Computed values

| compound | system | theory | remark | core-level Hf 4f7/2 binding-energy shift (relative to the substrate's own line) [eV] | initial-state part of the Hf 4f7/2 shift (relative to the substrate's own line) [eV] | final-state (screening) part of the Hf 4f7/2 shift (relative to the substrate's own line) [eV] |
|---|---|---|---|---|---|---|
| amorphous HfO₂ surface at a coverage of 6.7 OH per nm² | surface Hf atom (bonded to 6 O, and to N of the adsorbate; 3.2 Å below the adsorbate-free surface's top heavy atom) beside intact adsorbed HNEt2, coverage 0.84 per nm² | r2SCAN ΔSCF on r2SCAN+rVV10 geometries | its lab check passed, but had no case like this; one small patch, and a learned potential made the glass; less sure for a transition metal in a compound | 0.21 | 0.16 | 0.05 |